Calculated properties

We ran r²SCAN+rVV10 on a neutral missing Rh atom in monoclinic Mg<sub>2</sub>ZrRh in #12 (32-atom cell, from the pure elements) and found that its energy of formation is 2.39 eV.
We ran AM05 on rhombohedral CdInPS(11-20) in #160 (6.2 Å film) and found that its conduction band minimum below the vacuum level is 4.03 eV.
We ran PBEsol+DMFT on a neutral missing Ni atom in rhombohedral MgNiO<sub>3</sub> in #148 (40-atom cell) and found that its largest persistent d-electron local moment in the paramagnet is 0.060 μ_B and its maximum equal-time d-shell moment is 1.225 μ_B.
We ran DFT-PBEsol on substitutional Mg on the Ta site in rhombohedral Ba<sub>2</sub>LaTaO<sub>6</sub> in #148 (1 in 4) and found that its substitution energy is 9.07 eV.